First-principles data

- YSc3B8 (P6/mmm): rSCAN density of states within about 0.4 eV of the Fermi level 0.278 states/eV per atom